formula; case; method; remark; result
In2O3 with an amorphous structure; "In atom (bonded to 6 O; 3.69 Å from the defect) at interstitial H (charge -1; as H on metal; nearest metals In at 1.8 Å, In at 1.9 Å, In at 3.2 Å, In at 3.3 Å and In at 3.4 Å)"; r2SCAN; "such values missed their lab check, which had only other elements; a learned potential made the glass; usually not the lowest form at this charge; includes a lasting rearrangement of the glass; the sign means little, as η is near 1"; "¹¹⁵In NQCC (C_Q) -214 MHz; η (EFG) 0.93"
amorphous In-Ga-Zn oxide (In:Ga:Zn = 4:1:1); "In atom (bonded to 5 O; to 6 O without the defect; 2.35 Å from the defect) at an O vacancy (charge 0; the missing O was bonded to 4 In; nearest metals In at 1.7 Å, In at 1.9 Å, In at 2.4 Å, In at 2.7 Å and In at 3.5 Å)"; HSE06 on r²SCAN geometries; "such values missed their lab check, which had only other elements; a learned potential made the glass"; ¹¹⁵In NQCC (C_Q) -128 MHz
InGaZnO4 with an amorphous structure; "In atom (bonded to 5 O; to 6 O without the defect; 3.50 Å from the defect) at an O vacancy holding one H (charge -1; as H on metal; the missing O was bonded to 1 In, 2 Ga and 1 Zn; nearest metals Ga at 2.0 Å, Zn at 2.0 Å, Ga at 2.2 Å, In at 2.4 Å and Zn at 3.3 Å)"; LAK on r²SCAN geometries; "such values missed their lab check, which had only other elements; a learned potential made the glass; it may ionize in a larger cell; metals trap two of the electrons, and in HSE06 such forms are almost never as stable as charge +1"; ¹¹⁵In NQCC (C_Q) -216 MHz
non-crystalline In–Ga–Zn oxide with [In]:[Ga]:[Zn] = 3:1:2; In atom (bonded to 5 O at 2.04 to 2.21 Å), defect-free, quenched sample 3; r²SCAN with semicore states; "such values missed their lab check, which had only other elements; a learned potential made the glass; the sign means little, as η is near 1"; ¹¹⁵In NQCC (C_Q) -301 MHz
non-crystalline In–Ga–Zn oxide with [In]:[Ga]:[Zn] = 10:1:1; In atom (bonded to 5 O at 2.01 to 2.23 Å), defect-free, quenched sample 2; LAK on r²SCAN geometries; "such values missed their lab check, which had only other elements; a learned potential made the glass"; ¹¹⁵In NQCC (C_Q) 338 MHz
amorphous In-Zn oxide (In:Zn = 2:1); "In atom (bonded to 6 O; 3.86 Å from the defect) at an O vacancy holding one H (charge +1; as H on metal; the missing O was bonded to 3 In; nearest metals In at 2.0 Å, In at 2.1 Å, In at 2.8 Å, In at 3.3 Å and In at 3.7 Å)"; r2SCAN; "such values missed their lab check, which had only other elements; a learned potential made the glass"; "¹¹⁵In NQCC (C_Q) -135 MHz; η (EFG) 0.65"
non-crystalline In–Ga–Zn oxide with [In]:[Ga]:[Zn] = 4:2:3; "In atom (neighbours O at 2.07, 2.11, 2.12 and 2.13 Å; H at 1.89 Å; nearest metal In at 3.25 Å; 1.89 Å from the defect) at an O vacancy holding one H (charge +1; as H on metal; the missing O was bonded to 3 In and 1 Zn; nearest metals In at 2.1 Å, In at 2.3 Å, Zn at 2.4 Å, In at 2.7 Å and Zn at 3.1 Å)"; HSE06 on r²SCAN geometries; "such values missed their lab check, which had only other elements; a learned potential made the glass"; "¹¹⁵In NQCC (C_Q) -233 MHz; η (EFG) 0.84"
amorphous In-Ga mixed oxide with a molar In-to-Ga ratio of 1:5; In atom (bonded to 5 O at 2.07 to 2.37 Å), defect-free, quenched sample 1; HSE06 on r²SCAN geometries; "such values missed their lab check, which had only other elements; a learned potential made the glass"; ¹¹⁵In NQCC (C_Q) 413 MHz